First-principles data

crystal, case, method, remark, "passivation reaction energy (negative if exothermic) exchanging atoms with F2 molecules, Fermi level at mid-gap of orthorhombic Hf0.5Zr0.5O2 [eV]", "passivation reaction energy (negative if exothermic) from HF, releasing 1/2 H2 (Fermi level at mid-gap of orthorhombic Hf0.5Zr0.5O2) [eV]"
V_O–F pair near the orthorhombic Hf0.5Zr0.5O2(100)/amorphous SiO2 heterointerface, located 0.3 Å inside the orthorhombic Hf0.5Zr0.5O2 layer from interface 2, r2SCAN, one site in one model; the defect moves or rebonds away from this site; includes a wider rearrangement of the stack; not checked against measurements, -4.04, -1.22